Crystal; System; Theory; Remark; Quadrupole coupling C_Q of ¹⁷O [MHz]; Field-gradient asymmetry η
amorphous InGaZnO4; "O atom (bonded to 1 In and 2 Ga; to 1 In, 1 Ga and 1 Zn without the defect; 2.26 Å from the defect) at interstitial H (charge -1; as a hydroxyl; nearest metals Zn at 2.5 Å, Ga at 2.7 Å, Zn at 2.7 Å, In at 2.8 Å and Zn at 2.8 Å)"; r2SCAN meta-GGA; "such values missed their lab check; a learned potential made the glass; metals trap two of the electrons, and in HSE06 such forms are almost never as stable as charge +1; includes a lasting rearrangement of the glass"; 3.73; 0.60